Calculated properties

clean W(110) surface, reaction HfI4 → HfI3* + I* at a full inhibitor layer of (dimethylamino)trimethylsilane (bound by SiMe3(NMe2) → SiC5H14N* + ½ H2; 2.0 per nm²), 1.48 nm² supercell, gas pressure 10 Pa / transition-state theory on optB88-vdW//r²SCAN+rVV10 (remark: not checked against measurements; from a constrained structure, not a true saddle; the inhibitors move aside, over an unknown barrier; the rate leaves out the wait in a deeper state, so may be far too fast; the top may be a constrained point on the way into the layer; with estimated vibrations) / log10 of the rate constant of the reaction from the adsorbed state in s⁻¹ (250 °C): 11.2
amorphous HfO2 with 6.7 OH per nm², reaction HfCl4 → HfCl3* + Cl* at a full inhibitor layer of imidazole (bound by imidazole + OH* → C3H3N2* + H2O; 3.3 per nm²), 1.19 nm² cell, gas at 10 Pa / transition-state theory on HSE06-D3(BJ)//r²SCAN+rVV10 (remark: not checked against measurements; from a constrained structure, not a true saddle; one patch of a glass that a learned potential made; with estimated vibrations) / log10 of the rate constant of the reaction from the adsorbed state in s⁻¹ (250 °C): 4.1
amorphous MoO3 with 4.1 OH per nm² (a model of molybdenum's native oxide), carrying the product of MoOCl4 → MoOCl3* + Cl*, reaction MoOCl3* + H2 → MoHCl3(OH)*, 1.46 nm² supercell, gas pressure 10 Pa / transition-state theory on ωB97M-V//r²SCAN+rVV10 (remark: not checked against measurements; one patch of a glass that a learned potential made; the precursor's own reaction is doubtful; with estimated vibrations) / log10 of the rate constant of the reaction from the adsorbed state in s⁻¹ (250 °C): -13.9
β-Si3N4(0001) with 6.0 OH and 6.0 NH per nm², carrying the product of O-H* + Ru(EtCp)(NC4H4) → O-Ru(EtCp)* + pyrrole, reaction Ru(EtCp)* + H2 → RuH* + EtCpH, 1.50 nm² supercell, gas pressure 10 Pa / transition-state theory on HSE06-D3(BJ)//r²SCAN+rVV10 (remark: not checked against measurements; a spin crossing wasn't calculated; the saddle may be that of another motion; the slab has a lower form; with estimated vibrations) / log10 of the rate constant of the reaction from the adsorbed state in s⁻¹ (250 °C): -30.4
a-SiO2 (4.1 OH/nm²), reaction O-[C10H23Si]* + Ru(EtCp)2 → O-Ru(EtCp)* + [C10H23Si]EtCp (Ru(EtCp)2 = bis(ethylcyclopentadienyl)ruthenium) at a full inhibitor layer of (dimethylamino)dimethyl(octyl)silane (bound by SiMe2(nOct)(NMe2) + H* → SiC10H23* + C2H7N; 2.8 per nm²), less one molecule per cell,, 1.45 nm² supercell, gas pressure 10 Pa / transition-state theory on optB88-vdW//r²SCAN+rVV10 (remark: not checked against measurements; from a constrained structure, not a true saddle; one patch of a glass that a learned potential made; the reference layer relaxed to a lower form; the slab has a lower form; with estimated vibrations) / log10 of the rate constant of the reaction from the adsorbed state in s⁻¹ (250 °C): -42.2
bare Cu(111), reaction Ru(EtCp)2 → C14H17Ru* + H* (by C-H scission; Ru(EtCp)2 = bis(ethylcyclopentadienyl)ruthenium) at a full inhibitor layer of butylphosphonic acid (bound by BuPO3H2 → PC4H10O3* + ½ H2; 5.4 per nm²), less one molecule per cell,, 1.48 nm² cell, gas at 10 Pa / transition-state theory on optB88-vdW//r²SCAN+rVV10 (remark: not checked against measurements; an unconfirmed saddle; the inhibitors move aside, over an unknown barrier; the reference layer relaxed to a lower form; with estimated vibrations) / log10 of the rate constant of the reaction from the adsorbed state in s⁻¹ (250 °C): -12.0
bare TiN(100) surface, reaction Ru(cymene)(chd) → Ru(chd)* + cymene* (Ru(cymene)(chd) = (1,3-cyclohexadiene)(p-cymene)ruthenium) at a full inhibitor layer of acetylacetone (enol) (bound by Hacac → C5H7O2* + ½ H2; 3.4 per nm²), less one molecule per cell,, 1.78 nm² supercell, gas pressure 10 Pa / transition-state theory on rev-vdW-DF2//r²SCAN+rVV10 (remark: not checked against measurements; from a constrained structure, not a true saddle; its electronic state is in doubt; with estimated vibrations) / log10 of the rate constant of the reaction from the adsorbed state in s⁻¹ (250 °C): -39.0
clean Pt(111) surface, reaction Hf(NMe2)4 → Hf(NMe2)3* + NMe2* (Hf(NMe2)4 = tetrakis(dimethylamido)hafnium) at a full inhibitor layer of butanal (bound by butanal → C4H7O* + ½ H2; 5.4 per nm²), less one molecule per cell,, 1.67 nm² supercell, gas pressure 10 Pa / transition-state theory on optB88-vdW//r²SCAN+rVV10 (remark: not checked against measurements; from a constrained structure, not a true saddle; the reference layer relaxed to a lower form; with estimated vibrations) / log10 of the rate constant of the reaction from the adsorbed state in s⁻¹ (250 °C): -18.6
W-terminated WC(0001), bare, reaction Mo(CO)6 → Mo(CO)5* + CO*, 0.88 nm² supercell, gas pressure 10 Pa / transition-state theory on optB88-vdW//r²SCAN+rVV10 (remark: r2SCAN+rVV10 missed its lab check on sticking probabilities; a lower path may exist; with estimated vibrations) / log10 of the rate constant of the reaction from the adsorbed state in s⁻¹ (250 °C): -25.8
wurtzite CoO(0001) with 5.7 bridging OH per nm² (a model of cobalt's native oxide), reaction Ru(tmm)(CO)3 → Ru(tmm)(CO)2* + CO (Ru(tmm)(CO)3 = tricarbonyl(trimethylenemethane)ruthenium) at a full inhibitor layer of ethanol (bound by EtOH + OH* → C2H5O* + H2O; 5.7 per nm²), 1.40 nm² cell, gas at 10 Pa / transition-state theory on rev-vdW-DF2//r²SCAN+rVV10 (remark: not checked against measurements; from a constrained structure, not a true saddle; the inhibitors move aside, over an unknown barrier; this method nearly closes the oxide's gap; with estimated vibrations) / log10 of the rate constant of the reaction from the adsorbed state in s⁻¹ (250 °C): -25.7
product state of O-H* + Mo(PhEt)2 → O-Mo(PhEt)(PhEt·H)* on a-Ta2O5 at 4.7 OH nm⁻², reaction Mo(PhEt)(PhEt·H)* + H2 → MoH(PhEt)(PhEt·H)* + H* (with that H on an atom that held the fragment), 1.27 nm² supercell, gas pressure 10 Pa / transition-state theory on HSE06-D3(BJ)//r²SCAN+rVV10 (remark: not checked against measurements; a higher saddle may lie on the way; a lower path may exist; includes a rearrangement of the surface; its electronic state is in doubt; one patch of a glass that a learned potential made; the adsorbed and transition states count from slightly different forms of the surface; the precursor's own reaction is doubtful; the reference surface isn't in its lowest form; the slab has a lower form; the surface rearranged as it relaxed; with estimated vibrations) / log10 of the rate constant of the reaction from the adsorbed state in s⁻¹ (250 °C): 2.0
a-Al2O3 (7.2 OH nm⁻²) bearing Ru(chd)(CO)2* from Ru(chd)(CO)3 → Ru(chd)(CO)2* + CO, reaction Ru(chd)(CO)2* + H2 → Ru(chd)(CO)(H2)* + CO, 1.11 nm² supercell, gas pressure 10 Pa / transition-state theory on ωB97M-V//r²SCAN+rVV10 (remark: not checked against measurements; one patch of a glass that a learned potential made; the ligand could probably leave far faster unaided; the slab has a lower form) / log10 of the rate constant of the reaction from the adsorbed state in s⁻¹ (250 °C): -2.1
Mo(110), with half a layer of O in threefold hollows (2×1), reaction MoO2Cl2 → MoO2Cl* + Cl* at a full inhibitor layer of aniline (bound by aniline → C6H6N* + ½ H2; 3.9 per nm²), 1.82 nm² cell, gas at 10 Pa / transition-state theory on optB88-vdW//r²SCAN+rVV10 (remark: not checked against measurements; from a constrained structure, not a true saddle; the inhibitors move aside, over an unknown barrier; the top may be a constrained point on the way into the layer; with estimated vibrations) / log10 of the rate constant of the reaction from the adsorbed state in s⁻¹ (400 °C): 6.0
bare Ru(0001), reaction [C4H9S]* + RuCpEt(CO)2 → [C4H9S]Ru(C5H5)Et(CO)* + CO (RuCpEt(CO)2 = dicarbonyl(cyclopentadienyl)(ethyl)ruthenium) at a full inhibitor layer of butanethiol (bound by BuSH → C4H9S* + ½ H2; 5.7 per nm²), less one molecule per cell,, 1.57 nm² cell, gas at 10 Pa / transition-state theory on rev-vdW-DF2//r²SCAN+rVV10 (remark: not checked against measurements; from a constrained structure, not a true saddle; with estimated vibrations) / log10 of the rate constant of the reaction from the adsorbed state in s⁻¹ (250 °C): -16.5
hydroxylated hexagonal La2O3(0001) slab with a surface OH concentration of 10.0 nm⁻², reaction O-H* + MoF6 → O-MoF5* + HF (with that O pulled off the surface in the product's settled form), 1.20 nm² supercell, gas pressure 10 Pa / transition-state theory on optB88-vdW//r²SCAN+rVV10 (remark: r2SCAN+rVV10 missed its lab check on sticking probabilities; a higher saddle may lie on the way; an unconfirmed saddle; an upper limit; includes a surface proton's move; the slab has a lower form; the surface has many forms, and lower ones may exist) / log10 of the rate constant of the reaction from the adsorbed state in s⁻¹ (250 °C): -4.6
clean Ir(111) surface, reaction Hf(NMe2)4 → Hf(NMe2)3* + NMe2* (Hf(NMe2)4 = tetrakis(dimethylamido)hafnium), 1.02 nm² supercell, gas pressure 10 Pa / transition-state theory on rev-vdW-DF2//r²SCAN+rVV10 (remark: this method missed its lab check on sticking probabilities; crowded by its periodic images; the saddle may be that of another motion; with estimated vibrations) / log10 of the rate constant of the reaction from the adsorbed state in s⁻¹ (250 °C): 6.7
hydroxylated monoclinic ZrO2(-111), with 4.5 bridging OH per nm², carrying the product of O-H* + Ru(EtCp)(dmpd) → O-Ru(EtCp)* + Hdmpd, reaction Ru(EtCp)* + H2 → RuH* + EtCpH, 1.33 nm² supercell, gas pressure 10 Pa / transition-state theory on HSE06-D3(BJ)//r²SCAN+rVV10 (remark: not checked against measurements; a barrierless path may exist; from a constrained structure, not a true saddle; includes a rearrangement of the surface; with estimated vibrations) / log10 of the rate constant of the reaction from the adsorbed state in s⁻¹ (250 °C): 10.5
Si0.5Ge0.5(100)-(2×1), with one H on each dimer atom, reaction Ge-H* + Si3H8 → Ge-SiH3* + SiH3(SiH3), 1.22 nm² cell, gas at 10 Pa / transition-state theory on optB88-vdW//r²SCAN+rVV10 (remark: r2SCAN+rVV10 missed its lab check on sticking probabilities; one random arrangement of the alloy; with estimated vibrations) / log10 of the rate constant of the reaction from the adsorbed state in s⁻¹ (250 °C): -8.2
Si(100)-(2×1), with one NH2 and one H on each dimer, and every NH2 on the same side of the row, reaction N-H* + RuO4 → N-RuO3(OH)*, 1.18 nm² cell, gas at 10 Pa / transition-state theory on optB88-vdW//r²SCAN+rVV10 (remark: r2SCAN+rVV10 missed its lab check on sticking probabilities; a lower, reacted state exists; an electron probably moves on adsorption; with estimated vibrations) / log10 of the rate constant of the reaction from the adsorbed state in s⁻¹ (250 °C): 2.5
bare TaN(100) (cubic, distorted), reaction [C6H6N]* + Ta(NMe2)5 → NMe2* + [C6H6N]Ta(NMe2)4* (Ta(NMe2)5 = pentakis(dimethylamido)tantalum) at a full inhibitor layer of aniline (bound by aniline → C6H6N* + ½ H2; 3.9 per nm²), less one molecule per cell,, 1.54 nm² supercell, gas pressure 10 Pa / transition-state theory on optB88-vdW//r²SCAN+rVV10 (remark: not checked against measurements; from a constrained structure, not a true saddle; its electronic state is in doubt; the ideal slab's distortion is peculiar to this cell; with estimated vibrations) / log10 of the rate constant of the reaction from the adsorbed state in s⁻¹ (250 °C): -49.6